Simulation summary

CrAlO<sub>3</sub> (space group R3c) by DFT (r2SCAN) -> modulus of rigidity 141 GPa, E 354 GPa
BaLa3Ga4 (space group Pmm2) by r2SCAN+rVV10 -> modulus of rigidity 18 GPa, E 47 GPa
AlIn<sub>2</sub>Cs<sub>2</sub> (space group Immm) by r2SCAN+rVV10 -> modulus of rigidity 16 GPa, E 38 GPa
Na2LiSb (space group P63/mmc) by r2SCAN+rVV10 -> modulus of rigidity 19 GPa, E 46 GPa
Al<sub>2</sub>B<sub>3</sub>O<sub>8</sub>H (space group Pnma) by DFT (r2SCAN) -> modulus of rigidity 23 GPa, E 58 GPa
Lu<sub>8</sub>Si<sub>4</sub>O<sub>21</sub> (space group P1) by DFT (r2SCAN) -> modulus of rigidity 65 GPa, E 166 GPa
Tc<sub>3</sub>Sc<sub>2</sub>Si (space group P6<sub>3</sub>/mmc) by DFT (r2SCAN) -> modulus of rigidity 59 GPa, E 160 GPa
Ga<sub>3</sub>ZnAg<sub>4</sub>O<sub>8</sub> (space group R-3m) by DFT (r2SCAN) -> modulus of rigidity 43 GPa, E 118 GPa
Pd<sub>5</sub>Ra (space group P6/mmm) by DFT (r2SCAN) -> modulus of rigidity 37 GPa, E 100 GPa
Ru<sub>6</sub>Ca<sub>4</sub>O<sub>19</sub> (space group I23) by DFT (r2SCAN) -> modulus of rigidity 37 GPa, E 100 GPa
Re<sub>2</sub>Ta<sub>3</sub>Mg<sub>2</sub>Na (space group P4/mmm) by DFT (r2SCAN) -> modulus of rigidity 40 GPa, E 99 GPa
BeZn<sub>2</sub>Se<sub>3</sub> (space group Cc) by DFT (r2SCAN) -> modulus of rigidity 37 GPa, E 94 GPa
LiNb2O4H (space group R-3m) by DFT (r2SCAN) -> modulus of rigidity 84 GPa, E 220 GPa
V<sub>3</sub>ScO<sub>9</sub> (space group P-1) by r2SCAN+U -> modulus of rigidity 42 GPa, E 104 GPa
CsZnI3 (space group Cmc21) by r2SCAN+rVV10 -> modulus of rigidity 7 GPa, E 17 GPa
Cs<sub>2</sub>B<sub>6</sub>H<sub>6</sub> (space group Fm-3m) by DFT (r2SCAN) -> modulus of rigidity 5 GPa, E 14 GPa
In<sub>2</sub>SeS<sub>2</sub> (space group Pbcn) by DFT-PBEsol -> modulus of rigidity 22 GPa, E 61 GPa
Co<sub>2</sub>CuO<sub>4</sub>H (space group P321) by r2SCAN+U -> modulus of rigidity 72 GPa, E 192 GPa
Sr2ZnGe2OSe6 (space group P-421m) by r2SCAN+rVV10 -> modulus of rigidity 21 GPa, E 55 GPa
Ni<sub>4</sub>LaCaSi<sub>4</sub> (space group Cmmm) by DFT (r2SCAN) -> modulus of rigidity 57 GPa, E 147 GPa
TaCu<sub>3</sub>Te<sub>4</sub> (space group P-43m) by r2SCAN+rVV10 -> modulus of rigidity 25 GPa, E 62 GPa
AlZn<sub>7</sub>OF<sub>15</sub> (space group Pmm2) by r2SCAN+rVV10 -> modulus of rigidity 38 GPa, E 103 GPa
MgNaB<sub>13</sub>C (space group Ima2) by r2SCAN+rVV10 -> modulus of rigidity 203 GPa, E 447 GPa
CsLaIr4Si4 (space group P4/mmm) by DFT (r2SCAN) -> modulus of rigidity 52 GPa, E 127 GPa